Computed values

At the RPBE level, a Co-on-Ni substitution in nickel disilicide (NiSi$_2$) [#225] (remark: not checked against measurements) shows a defect relaxation volume of -3.5 Å^3, a biaxial strain coefficient of the formation energy, (001) plane, tensile strain positive of 17 meV/% and a strain derivative of the defect formation energy under uniaxial tension along [100] of 5 meV/%.
According to DFT-r2SCAN, a Fe-on-Ti substitution in rock salt titanium(III) nitride [#225] (remark: not checked against measurements) has a defect relaxation volume of -0.2 Å^3, a m$_{loc}$ (solute) of 3.3 μB, a defect-induced change in total magnetic moment of 3.6 μB, a biaxial strain coefficient of the formation energy, (001) plane, tensile strain positive of 5 meV/% and a strain derivative of the defect formation energy under uniaxial tension along [100] of 2 meV/%.
At the DFT-HSE06 level, a Sb interstitial in α-germanium (in the lowest-energy configuration along its migration path) (remark: a rival form or path lies close; the same calculation in r2SCAN missed its lab check) shows a relaxation volume in charge state +1 with the Fermi level at the valence band maximum of 34.7 Å^3 and a relaxation volume in charge state +1 with the Fermi level at the conduction band minimum of 42.8 Å^3.
According to DFT-HSE06, B on Be's site in wurtzite BeO [P63mc] (in its lowest form at each charge) (remark: not checked against measurements) has a relaxation volume in charge state +1 with the Fermi level at the valence band maximum of -2.3 Å^3, a relaxation volume in charge state +1 with the Fermi level at the conduction band minimum of 5.7 Å^3, a dE_f/dε_∥ ((001) biaxial strain, tension positive, charge state +1, E$_F$ = E$_{VBM}$) of 111 meV/% and a linear coefficient of E$_f$(ε) for uniaxial stress in the [100] direction, ε > 0 in tension, charge state +1, ε$_F$ at the VBM of 42 meV/%.
At the DFT-r2SCAN level, an Y-on-Al antisite in Al$_3$Y [#194] shows a relaxation volume V$_{rel}$ calculated with a supercell of 288 lattice sites of 14.1 Å^3, a separation between the defect atom and its nearest Al neighbour of 2.97 Å, an off-center displacement of the Y defect atom of 0.42 Å and a Bader net charge of the yttrium atom forming the defect of 1.13 e.
According to DFT-r2SCAN, V$_\text{Ti}$ migration in Ti$_2$CN [#141] (chemically ordered alloy, host-atom diffusion) has a ΔV$_{rel}$ (ground state) of -1.8 Å^3 and a defect relaxation volume in the saddle-point configuration of 4.4 Å^3.
At the DFT-HSE06 level, Y on C's site in C [Fd-3m] (in its lowest form at each charge) shows a V$_{rel}$ (q = 0) of 16.8 Å^3, a biaxial strain coefficient of the defect formation energy ((001) plane, tensile positive), lowest value over all orientations, charge state 0 of -885 meV/%, a maximum dE_f/dε over defect orientations for biaxial tensile strain in the (001) plane, charge state 0 of -858 meV/%, a strain derivative of the defect formation energy for uniaxial stress along [110] (tensile strain positive), charge state 0, minimum over defect orientations of -596 meV/% and a strain derivative of the defect formation energy for uniaxial stress along [110] (tensile strain positive), charge state 0, maximum over defect orientations of -280 meV/%.
At the DFT-HSE06 level, a Tc-on-Mg substitution in B1 magnesium monoxide (lowest-energy structure taken separately for each charge) (remark: not checked against measurements) shows a relaxation volume in charge state +1 with the Fermi level at the valence band maximum of 2.8 Å^3 and a relaxation volume in charge state +1 with the Fermi level at the conduction band minimum of 13.2 Å^3.
According to DFT-r2SCAN, a defect pair of a C-on-O substitution and an O vacancy in hafnium zirconate (HfZrO$_4$) [#7] (atomically ordered alloy, global-minimum geometry for each charge state q) (remark: not checked against measurements) has a relaxation volume in charge state +2 with the Fermi level at the valence band maximum of 3.5 Å^3, a relaxation volume in charge state +2 with the Fermi level at the conduction band minimum of 7.6 Å^3, a dE_f/dε_∥ ((001) biaxial strain, tension positive, charge state +2, E$_F$ = E$_{VBM}$) of -58 meV/% and a linear coefficient of E$_f$(ε) for uniaxial stress in the [100] direction, ε > 0 in tension, charge state +2, ε$_F$ at the VBM of -6 meV/%.
At the DFT-HSE06 level, a defect pair of a Si-on-Y substitution and an O vacancy in cubic yttrium sesquioxide [#206] (lowest-energy structure taken separately for each charge) (remark: not checked against measurements) shows a relaxation volume in charge state +2 with the Fermi level at the valence band maximum of -12.3 Å^3 and a relaxation volume in charge state +2 with the Fermi level at the conduction band minimum of -3.0 Å^3.
According to DFT-r2SCAN, interstitial H diffusion in iridium (Ir) [#225] (highest saddle point along the three-dimensional migration path, H with 3 Ir in its first coordination shell) (remark: rough, from a coarse k-mesh) has a defect relaxation volume of 3.9 Å^3.
According to DFT-HSE06, a defect pair of a C-on-O substitution and an O vacancy in monoclinic zirconium(IV) oxide (lowest-energy structure taken separately for each charge) (remark: not checked against measurements) has a relaxation volume in charge state -1 with the Fermi level at the valence band maximum of 4.4 Å^3 and a relaxation volume in charge state -1 with the Fermi level at the conduction band minimum of 5.0 Å^3.
According to r2SCAN (VASP), substitutional S on the Si site at the (6,2) double Shockley stacking fault on the (0001) plane in carborundum (SiC) [#186] (4H polytype, Zhdanov notation read towards the Si face, charge state 0) has a relaxation volume at a bulk-like site far from the fault plane of 3.8 Å^3.
According to DFT-r2SCAN, a N vacancy in wurtzite gallium mononitride [#186] (lowest-energy structure taken separately for each charge) (remark: not checked against measurements) has a V$_{rel}$ (q = 0) of -1.6 Å^3, a rate of change of formation energy with (001) in-plane biaxial tensile strain at charge 0 of 55 meV/%, a strain derivative of the defect formation energy for uniaxial stress along [100] (tensile strain positive), charge state 0, minimum over defect orientations of -4 meV/% and a strain derivative of the defect formation energy for uniaxial stress along [100] (tensile strain positive), charge state 0, maximum over defect orientations of 63 meV/%.
According to DFT-r2SCAN, off-center C on the Re site in Re$_2$Al [#139] has a relaxation volume V$_{rel}$ calculated with a supercell of 216 lattice sites of -0.3 Å^3, a separation between the defect atom and its nearest Re neighbour of 2.07 Å, an off-center displacement of the C defect atom of 1.23 Å and a Bader net charge of the carbon atom forming the defect of -1.47 e.
According to DFT-r2SCAN, a Cu-on-Ta substitution in tantalum disilicide (TaSi$_2$) [#180] has a relaxation volume V$_{rel}$ calculated with a supercell of 243 lattice sites of -1.1 Å^3, a separation between the defect atom and its nearest Si neighbour of 2.44 Å, an off-center displacement of the Cu defect atom of 0.50 Å and a Bader net charge of the copper atom forming the defect of 0.01 e.